{"compound": "(100)-oriented Ag2Cu7 surface", "space_group": "C2/m, #12", "system": "20.8 Å slab", "method": "DFT-PBEsol", "average DOS within approximately ±0.2 eV of the Fermi level [states/eV per atom]": 0.288}
{"compound": "NbRhNi4", "space_group": "F-43m, #216", "system": "Nb-site Ta, site fraction 1/4", "method": "vdW-DF", "average DOS within approximately ±0.4 eV of the Fermi level [states/eV per atom]": 1.176}
{"compound": "MnFeSi4", "space_group": "P4/mmm", "system": "Ge substituting for Si (next to 4 Mn and 1 Si), 1 in 36", "method": "DFT-r2SCAN", "length of lattice vector a [Å]": 2.717, "cell parameter along the c axis [Å]": 10.23, "⟨d⟩ from the doped site to its 5 NNs [Å]": 2.422, "relative change in mean atomic volume [%]": 0.445}
{"compound": "D019 Ti3Sn", "space_group": "P6_3/mmc, #194", "system": "Sn-site Cd, site fraction 1/6", "method": "DFT-r2SCAN", "average DOS within approximately ±0.4 eV of the Fermi level [states/eV per atom]": 1.072}